DFT results

The etch step (*O)SiF3 + *Si-F → *O-*Si + SiF4(g) (SiF4 leaving, with a neighbour's F; once the site has reacted with 1 HF) on fluorine-terminated (0001) surface of α-quartz SiO2 (9.7 F atoms per nm²) (1.44 nm² cell) was studied in transition-state theory on rev-vdW-DF2//r²SCAN+rVV10 (remark: r2SCAN+rVV10 missed its lab check on barriers), where its log10 of the rate constant of crossing the barrier in s⁻¹ (25 °C) equals -36.2, its log10 of the rate constant of crossing the barrier in s⁻¹ (250 °C) equals -15.7 and its log10 of the rate constant of crossing the barrier in s⁻¹ (600 °C) equals -4.8.
Within RPBE//r²SCAN+rVV10, the reaction 1/2 Br2(g) → Br(surface) on Br/Pd(111) with 5.1 Br atoms nm⁻² adsorbed on the originally clean surface (0.79 nm² cell) (remark: r2SCAN+rVV10 missed its lab check; its electronic state is in doubt; r2SCAN+rVV10's magnetism here may be an artefact) is found to have a mean reaction energy (from zero up to this coverage) of -1.21 eV and a mean reaction energy (from 3.8 per nm² up to this coverage) of -1.05 eV.
Within r²SCAN-D4//ωB97X-D3(BJ), gaseous Ru(NH2)Cl3 is found to have an energy of the triplet relative to the singlet of 10.4 kJ/mol.
An O atom (bonded to 3 In and 1 Ga; 3.05 Å from the defect) at an O vacancy holding one H (charge -1; as H on metal; the missing O was bonded to 2 In and 1 Ga; nearest metals In at 1.9 Å, In at 1.9 Å, Ga at 1.9 Å, In at 3.3 Å and Ga at 3.5 Å) in amorphous indium gallium oxide with an atomic In:Ga ratio of 1:2 was studied in r2SCAN (remark: such values missed their lab check; a learned potential made the glass; metals trap two of the electrons, and in HSE06 such forms are almost never as stable as charge +1), where its quadrupole coupling C_Q of ¹⁷O equals 2.62 MHz and its field-gradient asymmetry η equals 0.38.
the gas-phase dissociative electron attachment e⁻ + ScH(NMe2)2 → ScH(NMe2) + NMe2⁻ was studied in ωB97M-V//ωB97X-D3(BJ) (remark: not checked against measurements), where its thermochemical threshold energy at 0 K equals 3.36 eV.
Within r²SCAN molecular dynamics, one impact of a neutral 50 eV Ar atom on bare (100)-oriented TiN surface (incident along the normal, on a line that passes 1.08 Å from N at the top and 1.12 Å from Ti 0.2 Å below the top, slab at 0 K, depths below the host's highest atom, negative above it) (remark: one trajectory, not a mean) is found to have a kinetic energy of the projectile (at 0.8 fs) of 50.03 eV, a kinetic energy of the projectile (at 5 fs) of 50.01 eV, a kinetic energy of the projectile (at 9.2 fs) of 49.81 eV, a kinetic energy of the projectile (at 13.4 fs) of 48.22 eV, a kinetic energy of the projectile (at 17.8 fs) of 40.37 eV and a kinetic energy of the projectile (at 22.9 fs) of 20.91 eV.
a slab model of the orthorhombic Pbcn ZrO2 (111) surface (free-standing, 5 cation layers) (indexed on a 5.0 × 5.6 × 5.2 Å cell, with 1 HF taken up on each face per 48 Å² cell) was studied in r²SCAN+rVV10 (remark: not checked against measurements; the Pbcn crystal isn't quite a minimum; the bare film is only metastable; it may have no barrier to the lower form; only metastable), where its energy change from the bare film (per HF taken up, negative if favorable) equals -2.571 eV.
a vacant O site near the amorphous SiO2/monolayer MoS2 interface (4.5 Å into the amorphous SiO2 from interface 1, total charge 0, reaction: Si-Si + H2O → Si-OH + H-Si) was studied in RPBE + transition-state theory with a kT/h prefactor (remark: one path at one site in one model; may include a change elsewhere in the stack; the reactants have a lower arrangement; not checked against measurements), where its log10 of the zero-point-corrected forward rate per second (at 125 °C) equals -14.6 and its log10 of the zero-point-corrected forward rate per second (at 400 °C) equals -3.2.